Task: estimate the r2SCAN+U (on a learned potential's structures, which DFT didn't relax again where its forces were small, with any size correction from that potential's own relaxations) result for tetragonal ZnV2O4 (I4_1/a, tetragonal) (remark: here with no correction for the supercell's size).
Answer: oxygen vacancy migration energy for three-dimensional diffusion 1.22 eV

Task: estimate the r2SCAN (on a learned potential's structures, which DFT didn't relax again where its forces were small, with any size correction from that potential's own relaxations) result for rhombohedral PbZnIn2O6 (R3, rhombohedral).
Answer: oxygen vacancy migration energy for three-dimensional diffusion 0.85 eV

Q: What does r2SCAN+U (on a learned potential's structures, which DFT didn't relax again where its forces were small, with any size correction from that potential's own relaxations) give for Sr2Cu3O5 (Cmmm) (remark: here with no correction for the supercell's size)?
A: The oxygen vacancy migration energy for three-dimensional diffusion is 1.67 eV.

Task: estimate the r2SCAN (on a learned potential's structures, which DFT didn't relax again where its forces were small, with any size correction from that potential's own relaxations) result for monoclinic Sr2Y2O5 (C2/m, monoclinic).
Answer: oxygen vacancy migration energy for three-dimensional diffusion 2.33 eV

Task: estimate the r2SCAN (on a learned potential's structures, which DFT didn't relax again where its forces were small, with any size correction from that potential's own relaxations) result for rocksalt strontia (ion: O, by: vacancy, directions: 3).
Answer: oxygen vacancy migration energy for three-dimensional diffusion 1.591 eV